First-principles data

Formula & Space group & System & Theory & Remark & Result \\
\hline
Ag$_2$BrCl$_3$Cs$_3$I & I$\bar{4}$m2, tetragonal & - & PET-MAD-S 1.6 (machine-learned potential) & - & heat of formation -1.52 eV per atom \\
Bi$_6$O$_8$S & R$\bar{3}$, rhombohedral & at 7.5 GPa & hybrid DFT (HSE06) & - & calculated bandgap energy 2.56 eV \\
HfSnTe₄ & No. 164 & at p = 4 GPa & HSE06+D3(BJ) & - & calculated bandgap energy 0.00 eV \\
MgPb4S3Se2 & R3m & - & hybrid DFT (HSE06) & - & mean atomic volume 33.4 Å^3/atom \\
cubic F$_6$K$_3$Sc & Fm$\bar{3}$m, cubic & - & hybrid DFT (HSE06) & - & density ρ 2.492 g/cm^3; mean NN distance 2.300 Å; cell parameter a 9.030 Å; mean distance between the K site and its first-shell neighbors 3.062 Å \\
GaS & R$\bar{3}$m, rhombohedral & (10$\bar{1}$0) plane strained biaxially by +2%, remaining dimensions unchanged & r2SCAN+rVV10 & - & CBM effective mass 0.23 m_e \\
MgPb$_3$S$_4$ & Cmmm, orthorhombic & - & hybrid DFT (HSE06) & - & calculated bandgap energy 0.77 eV \\
Pt$_3$RuSi$_4$Y$_2$ & P$\bar{4}$m2, tetragonal & - & DFT (r2SCAN) & - & C33 261.7 GPa; C44 79.21 GPa; ν (Hill average) 0.304; polycrystalline P-wave velocity 5.391 km/s; transverse sound velocity v$_t$ of the polycrystalline aggregate 2.858 km/s; Debye temperature Θ$_D$ from the average sound velocity 370.9 K \\
Ru2Ge & P63/mmc & - & PET-OMat-S (machine-learned potential) & - & heat of formation 0.09 eV per atom \\
AlCd$_8$ & I4/mmm, tetragonal & - & hybrid DFT (HSE06) & - & calculated bandgap energy 0.00 eV \\
PrScOS2 & P4/nmm & - & DFT-PBEsol & - & net magnetic moment μ 0.35 μB/atom \\
Au$_4$HfScSi$_2$ & Amm2, orthorhombic & biaxially strained by -2.4% in the (001) plane & SevenNet-l3i5 (machine-learned potential) & - & mean atomic volume 17.6 Å^3/atom \\
AgTa & P4/mmm, tetragonal & - & hybrid DFT (HSE06) & - & heat of formation 0.45 eV per atom \\
C$_{14}$H$_{18}$Br$_2$N$_2$Pd & P$\bar{1}$, triclinic & at 6 GPa & B1WC & - & calculated bandgap energy 3.74 eV \\
Hf$_2$NSc & P6$_3$/mmc, hexagonal & (10$\bar{1}$0) plane strained biaxially by +3%, remaining dimensions unchanged & DFT (r2SCAN) & doubtful & ΔE vs. the undeformed cell 28.27 meV atom⁻¹ \\
Al$_3$O$_7$Sb & R3m, rhombohedral & constrained to the Al$_3$PO$_7$ lattice & rSCAN & - & calculated lowest direct band-gap energy E$_{dir}$ 2.580 eV \\